Computed values

compound  space group  functional  density [g/cm³]  energy above competing phases [meV/atom]  cohesive energy [eV/atom]
Br4 Li2 Mg1  No. 65  r²SCAN+rVV10  3.69  -2  3.30